Computed values

At the r²SCAN+rVV10 on rescaled rev-vdW-DF2 geometries level, an interstitial fluorine impurity just beneath the (111) face of molybdenum (F coverage 9.7 atoms/nm² (5 per cell), most weakly bound atom at its most stable subsurface site within 2.15 Å of the surface, the rest staying adsorbed) (remark: the same calculation in rev-vdW-DF2 missed its lab check on pure metals; metastable, as a structure with another adatom moved lies lower) shows a relative energy vs. surface F of 4.83 eV.
At the RPBE on rescaled rev-vdW-DF2 geometries level, interstitial fluorine just below the Co/Si-terminated (100) surface of CoSi (F coverage 5.1 atoms/nm² (4 per cell), most weakly bound atom at its most stable subsurface site within 2.15 Å of the surface, the rest staying adsorbed) (remark: the same calculation in rev-vdW-DF2 missed its lab check on pure metals) shows a relative energy vs. surface F of 4.85 eV.
According to r²SCAN+rVV10 on rescaled rev-vdW-DF2 geometries, F at a subsurface interstitial site of Al-terminated NiAl(100) (1.5 fluorine atoms per nm², in the most stable of the sites lying 2.15 to 4.3 Å under the surface) (remark: the same calculation in rev-vdW-DF2 missed its lab check on pure metals) has a relative energy vs. surface F of 5.28 eV.